crystal & system & functional & Hg–O_carboxyl bond distance [Å] & d$_{min}$(Hg–OH2) [Å] & largest Hg–O$_{w}$ bond distance [Å] \\
\hline
[Hg(C$_{2}$H$_{3}$O$_{2}$)$_{2}$(H$_{2}$O)$_{2}$]⁰(aq) & distorted seesaw, singlet, ligand bound by 2 carboxyl O; ligand, in any protonation state: acetate & B3LYP-D4/C-PCM with no outer waters & 2.084 & 2.630 & 2.679 \\